First-principles data

TlPb8O4Br9 (P4/n) was studied in r2SCAN+rVV10, where its mean Bader charge (Tl) equals 0.72 e, its mean Bader charge (Pb) equals 1.27 e, its mean Bader charge (O) equals -1.24 e and its mean Bader charge (Br) equals -0.66 e.